Computed values

| Compound | Space group | Functional | Mass per unit volume [g cm⁻³] | Energy relative to competing phases [meV per atom] | Cohesion energy [eV per atom] |
|---|---|---|---|---|---|
| CrO6TaTi | P312, #149 | r²SCAN | 6.70 | 27 | 6.66 |